Calculated properties

crystal; system; method; remark; transition level above valence band of GaAs (+2/0) [eV]; transition level above valence band of GaAs (0/-2) [eV]
V_O near the HfO2/GaAs(110) interface; 0.0 Å into the GaAs from interface 1, the upper (110) face of GaAs against HfO2, site bonded to 1 Ga + 1 Hf; HISS; "one site in one model; the same calculation in HSE06 missed its lab check"; 0.11; 1.44